Relaxed structures from a DFT study of these cases:
- Si(NCO)4 adsorbed on a full inhibitor layer of butanethiol (bound by BuSH → C4H9S* + ½ H2; 5.9 per nm²) on bare Mo(110)
- the reaction [C4H9S]* + Si(NCO)4 → NCO* + [C4H9S]Si(NCO)3 at a full inhibitor layer of butanethiol (bound by BuSH → C4H9S* + ½ H2; 5.9 per nm²) on bare Mo(110)
- the reaction Si(NCO)4 → Si(NCO)3* + NCO* at a full inhibitor layer of butanethiol (bound by BuSH → C4H9S* + ½ H2; 5.9 per nm²) on bare Mo(110)
- Si(NCO)4 adsorbed on a full inhibitor layer of butanethiol (bound by BuSH → C4H9S* + ½ H2; 5.9 per nm²), less one molecule per cell, on bare Mo(110)
- the reaction Si(NCO)4 → Si(NCO)3* + NCO* at a full inhibitor layer of butanethiol (bound by BuSH → C4H9S* + ½ H2; 5.9 per nm²), less one molecule per cell, on bare Mo(110)
- the reaction [C4H9S]* + Si(NCO)4 → NCO* + [C4H9S]Si(NCO)3 at a full inhibitor layer of butanethiol (bound by BuSH → C4H9S* + ½ H2; 5.9 per nm²), less one molecule per cell, on bare Mo(110)

They can include metastable forms and reference structures, such as a clean host or a free molecule. Learned potentials proposed many of the starting structures, and made any amorphous part.

A slab (C40H81Mo88N4O4S9Si), relaxed in r2SCAN+rVV10 with the first 44 atoms held:
227
Lattice="12.9631 0 0 -6.1003 11.8623 0 0 0 32.5" pbc="T T F"
Mo 6.482 0 6
Mo 9.15 0.539 6
Mo 11.819 1.078 6
Mo 1.525 1.618 6
Mo 4.194 2.157 6
Mo 6.863 2.696 6
Mo 9.532 3.235 6
Mo -0.762 3.774 6
Mo 1.906 4.314 6
Mo 4.575 4.853 6
Mo 7.244 5.392 6
Mo -3.05 5.931 6
Mo -0.381 6.47 6
Mo 2.288 7.01 6
Mo 4.957 7.549 6
Mo 7.625 8.088 6
Mo -2.669 8.627 6
Mo 0 9.166 6
Mo 2.669 9.706 6
Mo 5.338 10.245 6
Mo -4.957 10.784 6
Mo -2.288 11.323 6
Mo 0 0 8.223
Mo 2.669 0.539 8.223
Mo 5.338 1.078 8.223
Mo 8.007 1.618 8.223
Mo 10.676 2.157 8.223
Mo 0.381 2.696 8.223
Mo 3.05 3.235 8.223
Mo 5.719 3.774 8.223
Mo 8.388 4.314 8.223
Mo -1.906 4.853 8.223
Mo 0.763 5.392 8.223
Mo 3.431 5.931 8.223
Mo 6.1 6.47 8.223
Mo 8.769 7.01 8.223
Mo -1.525 7.549 8.223
Mo 1.144 8.088 8.223
Mo 3.813 8.627 8.223
Mo 6.482 9.166 8.223
Mo -3.813 9.706 8.223
Mo -1.144 10.245 8.223
Mo 1.525 10.784 8.223
Mo 4.194 11.323 8.223
Mo 11.795 1.096 10.422
Mo 1.54 1.605 10.442
Mo 6.838 2.719 10.437
Mo 1.885 4.344 10.444
Mo -3.057 5.953 10.439
Mo 7.61 8.096 10.444
Mo -2.659 8.617 10.449
Mo 2.653 9.713 10.426
Mo 5.347 10.227 10.443
Mo -2.305 11.338 10.422
Mo 0.393 11.842 10.433
Mo 9.148 0.539 10.452
Mo 4.183 2.16 10.46
Mo 9.542 3.234 10.476
Mo -0.776 3.777 10.47
Mo 4.564 4.852 10.454
Mo 7.242 5.383 10.459
Mo -0.4 6.476 10.459
Mo 2.29 6.996 10.46
Mo 4.969 7.542 10.466
Mo 0.012 9.162 10.46
Mo -4.948 10.785 10.453
Mo 6.859 11.854 12.55
Mo 5.338 1.041 12.574
Mo 7.978 1.588 12.553
Mo 0.38 2.666 12.575
Mo 3.076 3.206 12.593
Mo 8.381 4.332 12.642
Mo -1.878 4.82 12.628
Mo 6.106 6.47 12.595
Mo 8.809 6.975 12.613
Mo 1.162 8.079 12.588
Mo 3.833 8.605 12.577
Mo -3.78 9.685 12.562
Mo -1.127 10.236 12.566
Mo 4.209 11.28 12.565
Mo 5.759 3.765 12.692
Mo 0.829 5.377 12.67
Mo 3.429 5.919 12.691
Mo -1.513 7.526 12.702
Mo 6.51 9.178 12.727
Mo 1.539 10.785 12.738
Mo 2.637 0.502 12.77
Mo 10.628 2.094 12.761
S 9.188 0.632 14.383
S 3.986 1.913 14.394
S -1.027 3.404 14.401
S 0.187 9.511 14.433
S -4.877 10.956 14.392
S 5.178 7.991 14.463
S -2.826 6.663 14.626
S 7.162 3.801 14.71
S 2.184 5.241 14.708
H 7.352 6.098 15.515
H 2.344 7.501 15.612
H -2.624 8.875 15.614
H 5.153 9.991 15.756
H 0.143 11.425 15.829
H 1.031 0.857 15.945
H 3.992 3.576 16.049
C 7.074 5.148 15.978
C 2.094 6.528 16.042
C -2.876 7.893 16.025
H 9.018 2.272 16.069
H -1.037 5.019 16.098
C 5.071 8.944 16.065
C 0.076 10.364 16.086
C -5.041 11.64 16.116
C 9.053 1.184 16.154
C 3.927 2.492 16.159
C -1.111 3.933 16.175
H 6.03 5.208 16.301
H 1.05 6.554 16.373
H -3.918 7.913 16.356
H 4.053 8.771 16.426
H -0.937 10.162 16.443
H 8.07 0.845 16.489
H 2.923 2.251 16.519
H 10.845 3.686 16.519
H 6.936 11.32 16.462
H 11.132 0.943 16.602
H 5.986 2.087 16.578
H 0.943 3.514 16.609
H -2.97 11.472 16.638
H 9.03 4.782 16.747
H 7.105 8.721 16.69
H 2.12 10.106 16.675
H 4.06 6.173 16.812
H -0.911 7.492 16.776
C 10.164 0.716 17.064
C 5.015 1.97 17.072
C -0.034 3.386 17.088
C 7.999 4.773 17.123
C -1.945 7.456 17.142
C 6.101 8.556 17.1
C 1.119 9.944 17.096
C -3.946 11.244 17.082
C 3.025 6.117 17.171
H 4.022 11.49 17.183
H 4.878 0.901 17.268
H -0.175 2.313 17.253
H 6.024 7.487 17.314
H 1.034 8.871 17.295
H -3.97 10.164 17.25
H 7.789 3.742 17.431
H 2.846 5.063 17.415
H -2.148 6.408 17.389
H 8.138 6.709 18.055
H 5.987 10.425 18.145
H 2.018 1.202 18.211
H 5.169 3.814 18.163
H 0.097 5.202 18.223
H 3.031 8.003 18.211
H -1.913 9.347 18.172
H 1.032 11.801 18.166
H 10.14 2.479 18.299
C 7.895 5.681 18.34
C 1.989 0.125 18.408
C 10.07 1.393 18.434
C 5.003 2.753 18.386
C -0.063 4.135 18.422
C 2.871 6.946 18.44
C -2.076 8.292 18.41
C 5.926 9.359 18.387
C 0.965 10.733 18.395
H 6.856 5.698 18.691
H 4.004 2.69 18.834
H 1.837 6.865 18.797
H -3.107 8.221 18.775
H 4.917 9.195 18.781
H -0.041 10.574 18.799
H -5.11 11.78 18.806
H 9.078 1.207 18.863
H -1.065 4.06 18.862
H 12.138 1.043 18.965
H 7.045 2.314 18.98
H 1.976 3.697 19.011
H 9.851 5.208 19.147
H 7.964 9.157 19.091
H 3.013 10.442 19.054
H -2.058 11.765 19.081
H 4.864 6.595 19.21
H -0.081 7.931 19.17
C 11.145 0.922 19.402
C 6.035 2.274 19.397
C 0.967 3.647 19.43
C 8.807 5.23 19.471
C 3.827 6.512 19.544
C -1.118 7.861 19.511
C 6.947 9.028 19.466
C 1.998 10.376 19.454
C -3.073 11.636 19.464
H 4.922 11.727 19.647
H 5.84 1.239 19.687
H 0.78 2.611 19.72
H 8.539 4.221 19.798
H 3.653 5.47 19.825
H -1.297 6.825 19.81
H 6.846 7.996 19.806
H 1.857 9.362 19.833
H -3.169 10.6 19.794
H 2.925 0.411 20.345
H 11.132 1.489 20.335
H 6.025 2.887 20.301
H 0.95 4.255 20.336
H 8.745 5.894 20.337
H 6.827 9.676 20.337
H 1.937 11.064 20.302
H 3.719 7.128 20.439
H -1.218 8.49 20.398
O -2.014 4.04 21.607
O 4.424 9.787 21.655
O -0.706 11.214 21.745
C 10.104 3.292 21.886
C 6.255 0.053 22.094
N 9.19 2.55 22.138
C 4.006 10.754 22.149
N 7.108 0.823 22.443
N 3.619 11.747 22.701
Si 8.67 1.176 22.97
N 8.666 1.47 24.63
C 8.233 2.034 25.599
O 7.856 2.546 26.573

A slab (C40H81Mo88N4O4S9Si), relaxed in r2SCAN+rVV10 with the first 44 atoms held:
227
Lattice="12.9631 0 0 -6.1003 11.8623 0 0 0 32.5" pbc="T T F"
Mo 6.482 0 6
Mo 9.15 0.539 6
Mo 11.819 1.078 6
Mo 1.525 1.618 6
Mo 4.194 2.157 6
Mo 6.863 2.696 6
Mo 9.532 3.235 6
Mo -0.762 3.774 6
Mo 1.906 4.314 6
Mo 4.575 4.853 6
Mo 7.244 5.392 6
Mo -3.05 5.931 6
Mo -0.381 6.47 6
Mo 2.288 7.01 6
Mo 4.957 7.549 6
Mo 7.625 8.088 6
Mo -2.669 8.627 6
Mo 0 9.166 6
Mo 2.669 9.706 6
Mo 5.338 10.245 6
Mo -4.957 10.784 6
Mo -2.288 11.323 6
Mo 0 0 8.223
Mo 2.669 0.539 8.223
Mo 5.338 1.078 8.223
Mo 8.007 1.618 8.223
Mo 10.676 2.157 8.223
Mo 0.381 2.696 8.223
Mo 3.05 3.235 8.223
Mo 5.719 3.774 8.223
Mo 8.388 4.314 8.223
Mo -1.906 4.853 8.223
Mo 0.763 5.392 8.223
Mo 3.431 5.931 8.223
Mo 6.1 6.47 8.223
Mo 8.769 7.01 8.223
Mo -1.525 7.549 8.223
Mo 1.144 8.088 8.223
Mo 3.813 8.627 8.223
Mo 6.482 9.166 8.223
Mo -3.813 9.706 8.223
Mo -1.144 10.245 8.223
Mo 1.525 10.784 8.223
Mo 4.194 11.323 8.223
Mo 9.141 0.542 10.445
Mo 11.796 1.099 10.422
Mo 6.836 2.723 10.429
Mo 1.884 4.329 10.446
Mo 7.244 5.38 10.449
Mo 9.902 5.94 10.447
Mo 2.292 7.006 10.442
Mo -2.649 8.617 10.435
Mo 2.652 9.714 10.428
Mo 5.353 10.222 10.434
Mo -4.951 10.788 10.441
Mo -2.304 11.338 10.428
Mo 0.393 11.844 10.437
Mo 1.556 1.62 10.475
Mo 4.186 2.156 10.468
Mo 9.549 3.245 10.501
Mo -0.766 3.759 10.461
Mo 4.539 4.853 10.472
Mo -0.411 6.467 10.474
Mo 4.973 7.55 10.46
Mo 7.618 8.093 10.452
Mo 0.014 9.175 10.458
Mo 12.936 0.002 12.544
Mo 5.326 1.06 12.575
Mo 7.96 1.604 12.552
Mo 0.338 2.669 12.589
Mo 0.796 5.412 12.612
Mo 3.436 5.925 12.62
Mo 6.11 6.477 12.607
Mo 8.778 6.984 12.594
Mo -1.516 7.537 12.634
Mo 1.176 8.085 12.598
Mo 3.834 8.606 12.588
Mo -3.763 9.683 12.557
Mo -1.131 10.239 12.577
Mo 4.216 11.275 12.552
Mo 10.594 2.081 12.748
Mo 5.773 3.794 12.669
Mo 8.359 4.324 12.663
Mo 6.528 9.19 12.733
Mo 1.54 10.803 12.746
Mo 2.593 0.487 12.758
Mo 3.068 3.24 12.76
Mo -1.883 4.831 12.769
S 9.093 0.497 14.347
S -4.942 10.832 14.342
S 3.933 1.724 14.424
S -1.067 3.277 14.44
S 5.239 7.964 14.43
S 0.239 9.495 14.4
S 2.206 4.856 14.533
S -2.773 6.381 14.51
S 7.131 3.641 14.7
H 2.81 6.915 15.597
H 7.448 5.837 15.722
H -2.017 8.325 15.683
H 4.092 5.708 15.779
H -0.82 7.019 15.773
C 3.016 5.875 15.868
C -1.881 7.262 15.899
H 5.287 9.81 15.914
H 0.289 11.211 16.026
H 1.153 0.55 16.092
C 9 0.963 16.142
H 9.057 2.052 16.114
H 4.119 3.377 16.096
C 7.049 4.884 16.077
C 5.209 8.739 16.12
C 0.213 10.128 16.143
C -4.963 11.32 16.133
C 3.915 2.308 16.185
C -1.104 3.769 16.229
H -0.832 4.826 16.213
H 5.991 5.017 16.326
H -2.871 11.001 16.436
H 11.054 0.506 16.535
H 7.996 0.69 16.473
H 2.888 2.178 16.538
H 10.817 3.678 16.546
H 4.206 8.537 16.504
H -0.785 9.898 16.526
H 7.03 11.002 16.523
H 5.922 1.74 16.63
H 7.264 8.41 16.647
H 2.271 9.743 16.584
H 0.856 3.077 16.692
C -3.814 10.775 16.95
C 10.078 0.367 17.017
H 8.882 4.261 16.975
C 1.291 9.569 17.043
H -3.878 9.682 17.014
C 4.932 1.652 17.092
H -0.407 1.932 17.117
C -0.152 2.996 17.114
C 6.27 8.253 17.082
H 1.176 8.481 17.131
H 3.835 11.15 17.126
H 4.721 0.584 17.202
H 6.165 7.175 17.233
C 7.824 4.324 17.257
C 2.504 5.544 17.253
H 1.442 5.811 17.32
C -2.388 6.91 17.283
H 7.5 3.294 17.444
H 2.568 4.466 17.432
H -2.478 5.825 17.398
H -3.395 7.32 17.418
H 3.231 7.36 18.141
H 2.4 0.616 18.242
H 10.218 2.115 18.248
H 4.354 6.02 18.236
H -0.442 7.074 18.18
H 6.211 10.058 18.237
H 5.134 3.401 18.321
C 3.293 6.284 18.329
H -1.384 8.545 18.251
H 1.354 11.306 18.297
C -3.822 11.395 18.346
C 10.071 1.039 18.389
H 8.041 6.148 18.369
C -1.454 7.458 18.359
C 6.145 8.981 18.419
C 1.218 10.226 18.419
C 4.932 2.331 18.461
C -0.158 3.536 18.545
H 0.009 4.619 18.52
C 7.7 5.126 18.545
H 9.08 0.929 18.844
H 6.642 5.203 18.83
H 5.141 8.808 18.821
H 0.208 10.097 18.822
H -1.761 10.944 18.823
H -4.806 11.245 18.804
H 12.107 0.456 18.857
H 3.928 2.267 18.897
H 6.949 1.766 19.014
H 1.894 3.02 18.992
H -1.15 3.396 18.99
H 8.188 8.625 19.043
H 3.24 9.744 19.023
C 11.127 0.491 19.338
C -2.75 10.848 19.274
C 5.94 1.739 19.433
C 0.9 2.88 19.42
H 9.549 4.404 19.412
C 2.226 9.692 19.425
H 0.734 1.805 19.506
C 7.179 8.578 19.46
H -2.914 9.791 19.489
H 5.711 0.697 19.662
C 8.495 4.505 19.685
C 2.809 5.978 19.739
H 2.019 8.649 19.673
H 4.785 11.342 19.669
H 1.742 6.195 19.843
C -1.885 7.105 19.776
H 7.013 7.558 19.811
H 8.12 3.506 19.918
H -1.834 6.026 19.939
H 2.958 4.924 19.984
H -2.917 7.412 19.967
H 11.224 1.122 20.225
H -2.739 11.382 20.226
H 7.15 9.243 20.327
H 5.959 2.289 20.376
H 0.914 3.307 20.426
H 2.202 10.268 20.352
H 3.338 6.574 20.486
H -1.247 7.593 20.516
H 8.446 5.107 20.596
O 8.367 1.096 21.538
O -5.309 11.841 21.577
C 9.21 1.818 21.89
C 0.23 0.85 22.107
N 10.049 2.607 22.23
N -0.888 4.411 22.264
C -0.186 5.385 22.323
O 0.472 6.343 22.325
N -0.315 1.737 22.706
Si -1.437 2.974 22.951
N 11.303 3.189 24.608
C -1.454 2.913 25.758
O -1.291 2.688 26.888

A slab (C36H81Mo88S9), relaxed in r2SCAN+rVV10 with the first 44 atoms held:
214
Lattice="12.9631 0 0 -6.1003 11.8623 0 0 0 27.5" pbc="T T F"
Mo 6.482 0 6
Mo 9.15 0.539 6
Mo 11.819 1.078 6
Mo 1.525 1.618 6
Mo 4.194 2.157 6
Mo 6.863 2.696 6
Mo 9.532 3.235 6
Mo -0.762 3.774 6
Mo 1.906 4.314 6
Mo 4.575 4.853 6
Mo 7.244 5.392 6
Mo -3.05 5.931 6
Mo -0.381 6.47 6
Mo 2.288 7.01 6
Mo 4.957 7.549 6
Mo 7.625 8.088 6
Mo -2.669 8.627 6
Mo 0 9.166 6
Mo 2.669 9.706 6
Mo 5.338 10.245 6
Mo -4.957 10.784 6
Mo -2.288 11.323 6
Mo 0 0 8.223
Mo 2.669 0.539 8.223
Mo 5.338 1.078 8.223
Mo 8.007 1.618 8.223
Mo 10.676 2.157 8.223
Mo 0.381 2.696 8.223
Mo 3.05 3.235 8.223
Mo 5.719 3.774 8.223
Mo 8.388 4.314 8.223
Mo -1.906 4.853 8.223
Mo 0.763 5.392 8.223
Mo 3.431 5.931 8.223
Mo 6.1 6.47 8.223
Mo 8.769 7.01 8.223
Mo -1.525 7.549 8.223
Mo 1.144 8.088 8.223
Mo 3.813 8.627 8.223
Mo 6.482 9.166 8.223
Mo -3.813 9.706 8.223
Mo -1.144 10.245 8.223
Mo 1.525 10.784 8.223
Mo 4.194 11.323 8.223
Mo 9.158 0.523 10.449
Mo 11.816 1.084 10.418
Mo -0.744 3.759 10.426
Mo 1.901 4.332 10.442
Mo 4.537 4.858 10.442
Mo 7.248 5.366 10.413
Mo -3.049 5.943 10.443
Mo 2.683 9.702 10.447
Mo 6.514 0.024 10.47
Mo 1.556 1.626 10.464
Mo 4.203 2.143 10.452
Mo 6.869 2.707 10.455
Mo 9.529 3.23 10.499
Mo -0.428 6.46 10.463
Mo 2.266 7.017 10.453
Mo 4.965 7.561 10.452
Mo 7.613 8.085 10.46
Mo -2.681 8.633 10.488
Mo -0.004 9.149 10.464
Mo 5.366 10.247 10.46
Mo -4.973 10.774 10.455
Mo -2.284 11.316 10.452
Mo 2.647 0.519 12.606
Mo 5.304 1.063 12.625
Mo 10.673 2.125 12.585
Mo 0.378 2.647 12.568
Mo 5.74 3.798 12.569
Mo 0.767 5.434 12.603
Mo 3.448 5.949 12.624
Mo 6.065 6.479 12.581
Mo 8.72 6.969 12.559
Mo 1.149 8.091 12.573
Mo 3.777 8.62 12.567
Mo -3.795 9.69 12.648
Mo -1.076 10.294 12.579
Mo 1.49 10.733 12.629
Mo 4.209 11.347 12.599
Mo -6.09 11.842 12.636
Mo 8.404 4.356 12.65
Mo -1.858 4.807 12.725
Mo 8.025 1.586 12.806
Mo 3.06 3.252 12.765
Mo -1.558 7.538 12.763
Mo 6.498 9.17 12.778
S -1.122 3.19 14.45
S 7.141 3.253 14.413
S 3.62 1.665 14.527
S 2.229 4.879 14.45
S -2.841 6.129 14.48
S 5.448 7.7 14.543
S -2.181 9.345 14.472
S 2.681 11.742 14.475
S 7.289 10.65 14.693
H 1.407 9.321 15.483
H 10.4 1.731 15.73
H 7.211 6.593 15.729
H 3.165 6.589 15.847
H 1.762 2.363 15.863
H -2.348 11.239 15.882
H 5.509 11.728 15.943
C 10.861 2.697 15.955
H 10.065 3.444 16.011
H -1.181 5.379 16.029
C 2.897 5.547 16.039
C 6.593 7.448 16.011
H 7.239 8.328 16.045
H 5.355 9.967 16.02
C -1.809 10.304 16.022
H -0.739 10.521 16.009
H 2.131 0.655 16.139
C 2.568 1.655 16.077
C -1.895 6.202 16.1
H -1.34 7.141 16.055
H 3.022 9.196 16.149
C 6.06 10.799 16.101
C 7.101 3.742 16.202
H 3.816 4.981 16.213
C 2.184 11.18 16.186
H 6.162 4.294 16.306
C 2.047 9.676 16.303
H 7.931 4.435 16.359
H 1.233 11.682 16.38
H 6.389 1.826 16.82
H 2.943 11.585 16.863
H 8.123 2.041 17.002
H 1.054 6.066 17.001
H -0.536 1.839 17.149
C 7.159 2.546 17.123
H -3.261 9.199 17.147
C -1.27 2.651 17.218
H 3.817 3 17.203
H 1.519 4.391 17.213
C 1.914 5.411 17.183
H 5.225 6.32 17.22
C 3.35 2.015 17.325
H -0.693 3.577 17.319
H 9.582 5.2 17.285
C -2.774 6.112 17.326
H -3.479 6.948 17.342
C 5.845 7.217 17.306
C -2.244 9.584 17.281
H -1.599 8.718 17.448
H 7.492 9.93 17.448
C 6.814 10.792 17.42
H 4.173 1.303 17.458
H 5.151 8.048 17.485
H -5.502 11.675 17.468
H 1.216 8.178 17.591
C 1.442 9.248 17.643
H 0.48 9.754 17.774
H 10.246 1.528 18.342
H 7.43 6.193 18.331
H 3.039 6.742 18.444
H -2.975 11.258 18.398
C 10.813 2.46 18.45
H 1.709 2.793 18.49
H 10.065 3.259 18.482
C 2.578 5.752 18.514
C 6.78 7.058 18.501
C -2.204 10.49 18.507
H -1.245 11.023 18.54
H 1.915 1.069 18.62
C 2.47 2.012 18.575
C 6.952 2.924 18.586
H -1.237 5.27 18.572
C -1.953 6.096 18.614
H 7.445 7.928 18.559
H 5.252 9.891 18.587
H 5.966 3.392 18.698
H 3.404 5.05 18.679
H -1.35 7.009 18.668
C 5.916 10.758 18.651
H 5.263 11.636 18.653
H 3.286 9.015 18.759
H 7.684 3.687 18.876
C 2.322 9.52 18.856
H 2.522 10.587 18.982
H 6.363 0.935 19.211
H 8.071 1.289 19.462
C 7.067 1.718 19.508
H 0.832 6.457 19.588
H -0.584 1.673 19.728
C 1.626 5.714 19.7
C 11.603 2.442 19.751
H 1.151 4.734 19.793
H 5.408 5.991 19.796
C 6.034 6.886 19.817
H -3.349 9.171 19.785
H 1.851 9.162 19.774
C -2.412 9.732 19.81
C 3.259 2.19 19.864
H 3.817 3.129 19.863
H -0.866 3.403 19.92
H 9.576 5.045 19.86
C -2.809 5.973 19.867
H 9.446 6.8 19.942
H 3.981 1.379 19.994
H 5.38 7.741 20.014
H -1.604 9.016 19.982
H 7.287 9.769 20.007
C 6.708 10.693 19.951
H -5.548 11.524 20.028
H 6.858 1.978 20.547
H 10.959 2.244 20.611
H 2.149 5.921 20.636
H 2.602 2.198 20.737
H 6.723 6.792 20.66
H -2.451 10.407 20.668
H -2.196 5.974 20.771
H 6.053 10.73 20.825

A slab (C40H81Mo88N4O4S9Si), relaxed in r2SCAN+rVV10 with the first 44 atoms held:
227
Lattice="12.9631 0 0 -6.1003 11.8623 0 0 0 32.5" pbc="T T F"
Mo 6.482 0 6
Mo 9.15 0.539 6
Mo 11.819 1.078 6
Mo 1.525 1.618 6
Mo 4.194 2.157 6
Mo 6.863 2.696 6
Mo 9.532 3.235 6
Mo -0.762 3.774 6
Mo 1.906 4.314 6
Mo 4.575 4.853 6
Mo 7.244 5.392 6
Mo -3.05 5.931 6
Mo -0.381 6.47 6
Mo 2.288 7.01 6
Mo 4.957 7.549 6
Mo 7.625 8.088 6
Mo -2.669 8.627 6
Mo 0 9.166 6
Mo 2.669 9.706 6
Mo 5.338 10.245 6
Mo -4.957 10.784 6
Mo -2.288 11.323 6
Mo 0 0 8.223
Mo 2.669 0.539 8.223
Mo 5.338 1.078 8.223
Mo 8.007 1.618 8.223
Mo 10.676 2.157 8.223
Mo 0.381 2.696 8.223
Mo 3.05 3.235 8.223
Mo 5.719 3.774 8.223
Mo 8.388 4.314 8.223
Mo -1.906 4.853 8.223
Mo 0.763 5.392 8.223
Mo 3.431 5.931 8.223
Mo 6.1 6.47 8.223
Mo 8.769 7.01 8.223
Mo -1.525 7.549 8.223
Mo 1.144 8.088 8.223
Mo 3.813 8.627 8.223
Mo 6.482 9.166 8.223
Mo -3.813 9.706 8.223
Mo -1.144 10.245 8.223
Mo 1.525 10.784 8.223
Mo 4.194 11.323 8.223
Mo 9.166 0.548 10.407
Mo 11.796 1.114 10.399
Mo 6.828 2.692 10.411
Mo 1.906 4.313 10.416
Mo 4.539 4.871 10.384
Mo 7.272 5.384 10.44
Mo -0.407 6.475 10.441
Mo 7.625 8.093 10.45
Mo -2.687 8.659 10.432
Mo 2.673 9.707 10.41
Mo 5.35 10.212 10.425
Mo -4.979 10.783 10.4
Mo 6.48 0.001 10.51
Mo 1.542 1.61 10.462
Mo 4.167 2.141 10.468
Mo 9.543 3.25 10.545
Mo -0.761 3.765 10.498
Mo 9.908 5.923 10.497
Mo 2.277 6.997 10.459
Mo 4.972 7.554 10.46
Mo 0.015 9.187 10.49
Mo -2.26 11.343 10.557
Mo 5.689 3.816 12.456
Mo 4.225 11.271 12.518
Mo 6.845 11.826 12.477
Mo 8.033 1.599 12.645
Mo 0.356 2.68 12.591
Mo 3.485 5.916 12.587
Mo 6.086 6.466 12.582
Mo 8.848 6.923 12.616
Mo -1.451 7.54 12.573
Mo -3.754 9.587 12.63
Mo 1.555 10.853 12.616
Mo 2.546 0.447 12.686
Mo 10.677 2.077 12.724
Mo 3.055 3.222 12.658
Mo 8.241 4.244 12.747
Mo 0.811 5.373 12.656
Mo 1.296 8.134 12.668
Mo 3.844 8.618 12.659
Mo 6.536 9.174 12.718
Mo -1.069 10.22 12.785
Mo 5.393 1.08 13.019
Mo -1.836 4.858 13.015
N 0.098 6.965 13.81
S 9.435 0.631 14.386
S 6.715 2.946 14.382
N 0.498 10.558 14.397
S 3.485 1.699 14.467
S -1.049 3.126 14.513
S 2.392 4.905 14.497
S 9.293 5.495 14.516
C -0.719 6.063 14.473
S 5.312 7.794 14.453
S -5.353 10.829 14.471
S -2.367 9.095 14.564
C -0.189 11.699 14.772
Si 1.39 9.16 14.95
O -0.814 5.95 15.701
H -0.028 0.769 15.839
H 6.599 4.806 15.827
H 5.68 11.296 15.842
H 5.154 3.794 15.932
H 2.87 6.806 15.892
N 2.789 9.686 15.918
H -2.795 11.034 15.916
O 5.688 0.1 15.958
H 7.727 0.579 16.016
H 8.675 2.063 16.031
C 6.244 3.786 15.987
H -3.5 7.307 15.996
H 6.982 8.479 16
C 6.731 11.557 15.992
H 2.046 0.841 16.126
C 8.734 0.981 16.083
C 2.682 1.719 16.132
H 2.047 2.606 16.062
C 2.356 5.864 16.093
C 8.995 6.332 16.145
C 5.904 8.36 16.118
C -2.85 9.971 16.143
H 1.287 6.043 16.209
H 7.911 6.463 16.167
H 5.452 9.345 16.229
C 11.409 2.913 16.275
H 10.465 3.457 16.336
N 0.508 8.462 16.274
H -3.893 9.679 16.25
H 11.208 1.85 16.355
C 2.934 9.405 17.08
H 7.856 3.114 17.227
H -0.259 4.389 17.161
H 4.005 5.067 17.228
H 6.04 6.502 17.197
C 0.172 7.837 17.228
H 3.917 11.496 17.188
H 4.233 0.861 17.339
C 3.588 1.739 17.345
H 6.403 2.135 17.331
H 4.247 2.605 17.303
H 0.304 2.724 17.339
C 6.766 3.163 17.259
H 2.534 4.109 17.297
C 2.916 5.129 17.294
H -2.347 5.605 17.31
H 4.486 7.29 17.333
C 5.559 7.479 17.299
H -1.056 10.008 17.288
C -5.676 11.11 17.33
C 9.4 0.513 17.364
C -0.584 3.364 17.353
C 9.532 5.679 17.4
H -1.981 8.508 17.413
C -2.06 9.594 17.367
H 7.275 10.025 17.4
H -4.628 11.394 17.402
H 9.126 4.67 17.515
H 10.072 1.282 17.742
O -0.201 7.276 18.194
O 3.125 9.159 18.212
H 1.629 11.249 18.166
H -0.3 0.924 18.448
H 6.738 4.993 18.364
H -3.547 7.563 18.416
C 8.361 0.231 18.455
H 7.689 1.086 18.519
C 6.397 3.964 18.5
H 5.485 11.414 18.467
C 6.537 11.698 18.523
H 2.036 0.992 18.632
C 2.772 1.796 18.633
H 5.31 4.017 18.603
H 1.401 5.842 18.615
C 2.489 5.82 18.591
C 9.162 6.52 18.622
H 2.796 6.868 18.564
C 6 8.166 18.592
H 7.084 8.314 18.56
H 5.554 9.162 18.613
H -2.844 11.157 18.619
H 2.19 2.719 18.661
C -1.263 3.282 18.726
H 10.833 3.941 18.721
C -2.692 10.078 18.668
H 8.079 6.494 18.764
H -3.687 9.639 18.794
H 11.306 2.276 18.891
H 8.102 3.319 19.673
C 8.994 0.002 19.82
C 7.015 3.398 19.771
H 0.07 4.646 19.757
H -2.026 6.135 19.802
H -0.838 10.21 19.781
H 3.559 11 19.816
H 4.242 0.785 19.87
C 3.636 1.695 19.882
C -0.357 3.651 19.89
H 4.078 5.088 19.901
C 2.992 5.179 19.877
C -3.111 6.093 19.91
H 6.014 6.425 19.902
C 5.62 7.443 19.873
C -1.823 9.744 19.874
C 7.085 11.276 19.882
H 6.633 2.4 19.993
H 4.316 2.544 19.96
H 0.466 2.939 19.993
H 2.571 4.186 20.024
H 4.537 7.388 19.977
H -1.662 8.668 19.956
H 7.057 10.192 20.006
H -4.843 11.591 20.026
H 9.575 0.876 20.131
H 9.577 5.075 20.197
H 6.803 4.036 20.633
H 2.13 11.687 20.58
H 2.698 5.784 20.738
H -3.394 6.753 20.733
H 6.013 7.972 20.744
H 6.49 11.717 20.685
H 3.026 1.679 20.788
H -0.913 3.65 20.83
H -2.278 10.096 20.803
